At the r2SCAN+SOC level, the neutral Y_Te defect (site 1 of 2) in IrY₄Te₃ (space group No. 65) (32-atom cell) shows a N(E) within ~0.4 eV of E_F of 0.612 states/eV per atom.
At the MS1 level, the Si_Sn defect in yuanjiangite (SnAu) (6.25% Si) shows a N(E) within ~0.4 eV of E_F of 0.313 states/eV per atom.
At the r2SCAN+D3(BJ) level, the Bi_Te defect (site 2 of 3) in a sheet of TaHf₂S₃Te₃ (1 in 9) shows a N(E) within ~0.4 eV of E_F of 0.378 states/eV per atom.
At the SCAN level, Hf₆CN (space group No. 149) shows a N(E) within ~0.4 eV of E_F of 0.626 states/eV per atom and a mixing energy relative to Hf₃N and Hf₃C in the P6322 structure of -2.457 meV per atom.
According to PBEsol, the N_O defect (3-fold site) in ZrScSr₂O₆ (space group No. 12) (1 in 18) has a N(E) within ~0.4 eV of E_F of 0.670 states/eV per atom.
According to r²SCAN, a neutral Cu vacancy in Pt3Cu2 (space group P4/m) (30-atom cell) has a N(E) within ~0.4 eV of E_F of 0.886 states/eV per atom.
According to mTASK, the W_Ta defect (site 1 of 3) in Nb₅Ta₃C₄ (space group No. 156) (1 in 12) has a N(E) within ~0.4 eV of E_F of 0.294 states/eV per atom.
At the TM level, Co₂₁B₆Ge₂ (space group No. 225) shows a N(E) within ~0.4 eV of E_F of 0.980 states/eV per atom, a spin polarization P close to the Fermi level of -41.75 % and a largest on-site spin moment of 1.775 μ_B.
At the r2SCAN+D3(BJ)-ATM level, the neutral V_Ag defect (site 1 of 2) in CuAg₃Pd₁₂ (space group No. 123) (32-atom cell) shows a N(E) within ~0.4 eV of E_F of 0.928 states/eV per atom.
At the r²SCAN level, Zr substituting for Hf in Ti2Hf2MoC5 (space group R-3m) (1 in 8) shows a N(E) within ~0.4 eV of E_F of 0.225 states/eV per atom.
At the r²SCAN level, the Mn_Cu defect (site 1 of 4) in Cu₇Ag₃ (space group No. 166) (4.76% Mn) shows a N(E) within ~0.4 eV of E_F of 0.294 states/eV per atom, a spin polarization P close to the Fermi level of -4.51 %, a total magnetic moment per cell of 4.308 μ_B and a largest on-site spin moment of 4.084 μ_B.
According to LDA, Pt2Se3 (space group C2/m) has a N(E) within ~0.4 eV of E_F of 0.298 states/eV per atom.
At the LDA level, the neutral V_Ca defect in MnCaAsH (space group No. 129) (32-atom cell) shows a N(E) within ~0.4 eV of E_F of 0.588 states/eV per atom, a spin polarization P close to the Fermi level of -3.03 %, a total magnetic moment per cell of 27.54 μ_B and a largest on-site spin moment of 3.696 μ_B.
At the r²SCAN level, a neutral Au vacancy in AuCuIn4 (space group P4/mmm) (24-atom cell) shows a N(E) within ~0.4 eV of E_F of 0.341 states/eV per atom.
At the HSE06 level, the neutral Hᵢ defect in Al₂YbSi₂ (space group No. 164) (30-atom cell) shows a N(E) within ~0.4 eV of E_F of 0.149 states/eV per atom.
According to r²SCAN, SnLaMg (space group No. 157) has a N(E) within ~0.4 eV of E_F of 0.731 states/eV per atom.